Within DFT-r2SCAN, BiCaCsF6 (space group Imma, No. 74) is found to have an electrons per atom (filled shells, Cs 5p) of 6.0, a band centre from the valence band top (filled shells, Cs 5p) of -6.61 eV, an electrons per atom (filled shells, Bi 6s) of 1.9, a band centre from the valence band top (filled shells, Bi 6s) of -7.24 eV, an electrons per atom (filled shells, Bi 6p) of 0.9 and a band centre from the valence band top (filled shells, Bi 6p) of -4.16 eV.
Within DFT-r2SCAN, ScPdGe (space group P-62m) is found to have an electrons per atom (filled shells, Sc 3d) of 1.8, a band centre from the Fermi level (filled shells, Sc 3d) of -2.12 eV, an electrons per atom (filled shells, Pd 4d) of 9.2, a band centre from the Fermi level (filled shells, Pd 4d) of -3.63 eV, an electrons per atom (filled shells, Ge 4s) of 1.4 and a band centre from the Fermi level (filled shells, Ge 4s) of -9.10 eV.
AgBa2Ge3 (space group Fmmm, No. 69) was studied in DFT-r2SCAN, where its electrons per atom (filled shells, Ge 4p) equals 3.4 and its band centre from the Fermi level (filled shells, Ge 4p) equals -2.60 eV.
PtRb2Se2 (space group Immm, No. 71) was studied in r2SCAN+rVV10, where its electrons per atom (filled shells, Rb 4p) equals 6.0, its band centre from the valence band top (filled shells, Rb 4p) equals -11.46 eV, its electrons per atom (filled shells, Pt 5d) equals 8.8, its band centre from the valence band top (filled shells, Pt 5d) equals -2.54 eV, its electrons per atom (filled shells, Se 4p) equals 4.8 and its band centre from the valence band top (filled shells, Se 4p) equals -2.66 eV.
Within r2SCAN+rVV10, C34H31NO2 (space group P1) is found to have an electrons per atom (filled shells, C 2p) of 2.9, a band centre from the valence band top (filled shells, C 2p) of -4.21 eV, an electrons per atom (filled shells, H 1s) of 0.7, a band centre from the valence band top (filled shells, H 1s) of -5.22 eV, an electrons per atom (filled shells, O 2p) of 4.8 and a band centre from the valence band top (filled shells, O 2p) of -3.43 eV.
Within r2SCAN+rVV10, Cs2HgU3S8 (space group Cm) is found to have an electrons per atom (filled shells, Cs 5p) of 6.0, a band centre from the Fermi level (filled shells, Cs 5p) of -8.65 eV, an electrons per atom (filled shells, Hg 5d) of 10, a band centre from the Fermi level (filled shells, Hg 5d) of -5.64 eV, an electrons per atom (filled shells, U 6d) of 2.5 and an electrons per atom (filled shells, U 5f) of 2.8.
Within DFT-r2SCAN, GaRuMnTa (space group F-43m, No. 216) is found to have an electrons per atom (filled shells, Ga 4s) of 1.1, a band centre from the Fermi level (filled shells, Ga 4s) of -7.82 eV, an electrons per atom (filled shells, Ga 4p) of 2.6 and a band centre from the Fermi level (filled shells, Ga 4p) of -3.76 eV.
Within r2SCAN+U, CrMn2O6 (space group P-31m, No. 162) is found to have an electrons per atom (filled shells, Mn 3d) of 4.8, a band centre from the Fermi level (filled shells, Mn 3d) of -4.55 eV, an electrons per atom (filled shells, Cr 3d) of 3.9, a band centre from the Fermi level (filled shells, Cr 3d) of -3.07 eV, an electrons per atom (filled shells, O 2p) of 4.9 and a band centre from the Fermi level (filled shells, O 2p) of -3.67 eV.
Within DFT-r2SCAN, CsCaCuH4 (space group P21/m) is found to have an electrons per atom (filled shells, Cs 5p) of 6.0, a band centre from the valence band top (filled shells, Cs 5p) of -8.83 eV, an electrons per atom (filled shells, Cu 3d) of 9.8, a band centre from the valence band top (filled shells, Cu 3d) of -1.79 eV, an electrons per atom (filled shells, H 1s) of 1.5 and a band centre from the valence band top (filled shells, H 1s) of -2.86 eV.
Within DFT-r2SCAN, PdBiSbO6 (space group P-31c, No. 163) is found to have an electrons per atom (filled shells, Sb 5s) of 0.7, a band centre from the valence band top (filled shells, Sb 5s) of -8.02 eV, an electrons per atom (filled shells, Sb 5p) of 1.0, a band centre from the valence band top (filled shells, Sb 5p) of -4.99 eV, an electrons per atom (filled shells, O 2p) of 5.0 and a band centre from the valence band top (filled shells, O 2p) of -3.09 eV.
Al2MnCa2Si3O13 (space group P21/m, No. 11) was studied in r2SCAN+U, where its electrons per atom (filled shells, O 2p) equals 5.2 and its band centre from the valence band top (filled shells, O 2p) equals -3.80 eV.
InAu4Mg2La (space group R-3m, No. 166) was studied in DFT-r2SCAN, where its electrons per atom (filled shells, La 5d) equals 2.2, its band centre from the Fermi level (filled shells, La 5d) equals -2.30 eV, its electrons per atom (filled shells, La 4f) equals 0.2, its band centre from the Fermi level (filled shells, La 4f) equals -2.29 eV, its electrons per atom (filled shells, Au 5d) equals 9.7 and its band centre from the Fermi level (filled shells, Au 5d) equals -4.88 eV.
C14H11N3S2 (space group P-1, No. 2) was studied in r2SCAN+rVV10, where its electrons per atom (filled shells, C 2p) equals 2.6, its band centre from the valence band top (filled shells, C 2p) equals -5.55 eV, its electrons per atom (filled shells, H 1s) equals 0.6, its band centre from the valence band top (filled shells, H 1s) equals -6.25 eV, its electrons per atom (filled shells, N 2p) equals 3.3 and its band centre from the valence band top (filled shells, N 2p) equals -4.87 eV.
Al2Ga2Au5 (space group P-1, No. 2) was studied in DFT-r2SCAN, where its electrons per atom (filled shells, Al 3p) equals 2.3 and its band centre from the Fermi level (filled shells, Al 3p) equals -4.56 eV.
Within DFT-r2SCAN, Co9CeSi4 (space group I4/mcm, No. 140) is found to have an electrons per atom (filled shells, Si 3p) of 3.1 and a band centre from the Fermi level (filled shells, Si 3p) of -4.39 eV.
Within r2SCAN+rVV10, MoNd2Te3O12 (space group Pnma, No. 62) is found to have an electrons per atom (filled shells, Te 5p) of 1.9, a band centre from the valence band top (filled shells, Te 5p) of -4.08 eV, an electrons per atom (filled shells, O 2p) of 4.9 and a band centre from the valence band top (filled shells, O 2p) of -2.49 eV.
Within DFT-r2SCAN, Co5Nb (space group Cmmm, No. 65) is found to have an electrons per atom (filled shells, Nb 4d) of 4.4, a band centre from the Fermi level (filled shells, Nb 4d) of -3.42 eV, an electrons per atom (filled shells, Co 3d) of 7.8 and a band centre from the Fermi level (filled shells, Co 3d) of -2.64 eV.
Within DFT-r2SCAN, HgPtCs2H6 (space group P-3m1, No. 164) is found to have an electrons per atom (filled shells, Cs 5p) of 6.0, a band centre from the valence band top (filled shells, Cs 5p) of -7.39 eV, an electrons per atom (filled shells, Pt 5d) of 8.8, a band centre from the valence band top (filled shells, Pt 5d) of -2.13 eV, an electrons per atom (filled shells, Hg 5d) of 10 and a band centre from the valence band top (filled shells, Hg 5d) of -5.18 eV.
Within DFT-r2SCAN, InAg4Y5 (space group P4/mmm, No. 123) is found to have an electrons per atom (filled shells, In 5p) of 2.4 and a band centre from the Fermi level (filled shells, In 5p) of -2.07 eV.
Y2SiO4Se (space group Pbcm, No. 57) was studied in DFT-r2SCAN, where its electrons per atom (filled shells, Y 4d) equals 1.2, its band centre from the valence band top (filled shells, Y 4d) equals -4.64 eV, its electrons per atom (filled shells, Si 3p) equals 0.9, its band centre from the valence band top (filled shells, Si 3p) equals -6.90 eV, its electrons per atom (filled shells, O 2p) equals 5.0 and its band centre from the valence band top (filled shells, O 2p) equals -5.31 eV.
Within DFT-r2SCAN, Ru3Y3Ge2Si (space group P-62m, No. 189) is found to have an electrons per atom (filled shells, Y 4d) of 2.2, a band centre from the Fermi level (filled shells, Y 4d) of -2.45 eV, an electrons per atom (filled shells, Ru 4d) of 7.4, a band centre from the Fermi level (filled shells, Ru 4d) of -2.05 eV, an electrons per atom (filled shells, Ge 4s) of 1.3 and a band centre from the Fermi level (filled shells, Ge 4s) of -8.63 eV.
Within DFT-r2SCAN, Co4ZnS8 (space group F-43m, No. 216) is found to have an electrons per atom (filled shells, Zn 3d) of 9.9, a band centre from the Fermi level (filled shells, Zn 3d) of -7.11 eV, an electrons per atom (filled shells, Co 3d) of 7.6, a band centre from the Fermi level (filled shells, Co 3d) of -1.74 eV, an electrons per atom (filled shells, S 3p) of 4.5 and a band centre from the Fermi level (filled shells, S 3p) of -3.52 eV.
Within DFT-r2SCAN, BaPdAuGa2 (space group P4/nmm) is found to have an electrons per atom (filled shells, Ga 4s) of 1.4, a band centre from the Fermi level (filled shells, Ga 4s) of -6.12 eV, an electrons per atom (filled shells, Ga 4p) of 2.3 and a band centre from the Fermi level (filled shells, Ga 4p) of -2.74 eV.
Ga3Ca4Ge (space group Pmm2, No. 25) was studied in DFT-r2SCAN, where its electrons per atom (filled shells, Ge 4p) equals 3.7 and its band centre from the Fermi level (filled shells, Ge 4p) equals -1.98 eV.
C10H30N4NiO6 (space group P-1) was studied in r2SCAN+rVV10, where its electrons per atom (filled shells, N 2p) equals 4.0, its band centre from the valence band top (filled shells, N 2p) equals -6.07 eV, its electrons per atom (filled shells, H 1s) equals 0.6, its band centre from the valence band top (filled shells, H 1s) equals -6.58 eV, its electrons per atom (filled shells, Ni 3d) equals 8.3 and its band centre from the valence band top (filled shells, Ni 3d) equals -1.69 eV.
Within DFT-r2SCAN, RuFeHfSc (space group F-43m, No. 216) is found to have an electrons per atom (filled shells, Sc 3d) of 1.9, a band centre from the Fermi level (filled shells, Sc 3d) of -1.83 eV, an electrons per atom (filled shells, Hf 5d) of 3.0, a band centre from the Fermi level (filled shells, Hf 5d) of -2.09 eV, an electrons per atom (filled shells, Fe 3d) of 7.0 and a band centre from the Fermi level (filled shells, Fe 3d) of -1.06 eV.
Mg2Ir12P7 (space group P-6) was studied in DFT-r2SCAN, where its electrons per atom (filled shells, Ir 5d) equals 8.0, its band centre from the Fermi level (filled shells, Ir 5d) equals -3.91 eV, its electrons per atom (filled shells, P 3p) equals 3.5 and its band centre from the Fermi level (filled shells, P 3p) equals -6.58 eV.
Within DFT-r2SCAN, PtVTi2C (space group P4/mmm, No. 123) is found to have an electrons per atom (filled shells, Ti 3d) of 2.8, a band centre from the Fermi level (filled shells, Ti 3d) of -2.22 eV, an electrons per atom (filled shells, V 3d) of 3.8, a band centre from the Fermi level (filled shells, V 3d) of -1.86 eV, an electrons per atom (filled shells, Pt 5d) of 8.9 and a band centre from the Fermi level (filled shells, Pt 5d) of -3.41 eV.
PuZnRbF6 (space group Imma, No. 74) was studied in r2SCAN+U, where its electrons per atom (filled shells, Pu 5f) equals 5.2, its band centre from the valence band top (filled shells, Pu 5f) equals -0.46 eV, its electrons per atom (filled shells, F 2p) equals 5.6 and its band centre from the valence band top (filled shells, F 2p) equals -4.96 eV.
Within DFT-r2SCAN, GaPt2Mg3 (space group Ibam, No. 72) is found to have an electrons per atom (filled shells, Pt 5d) of 9.4, a band centre from the Fermi level (filled shells, Pt 5d) of -3.51 eV, an electrons per atom (filled shells, Ga 4s) of 1.3, a band centre from the Fermi level (filled shells, Ga 4s) of -7.02 eV, an electrons per atom (filled shells, Ga 4p) of 2.6 and a band centre from the Fermi level (filled shells, Ga 4p) of -4.20 eV.
BaCu(CO3)F2 (space group Pbcm) was studied in DFT-r2SCAN, where its electrons per atom (filled shells, Ba 5p) equals 6.0, its band centre from the valence band top (filled shells, Ba 5p) equals -11.42 eV, its electrons per atom (filled shells, Cu 3d) equals 9.2, its band centre from the valence band top (filled shells, Cu 3d) equals -2.37 eV, its electrons per atom (filled shells, C 2p) equals 1.4 and its band centre from the valence band top (filled shells, C 2p) equals -7.17 eV.
Within DFT-r2SCAN, CaPd5 (space group P6/mmm) is found to have an electrons per atom (filled shells, Pd 4d) of 9.4 and a band centre from the Fermi level (filled shells, Pd 4d) of -2.57 eV.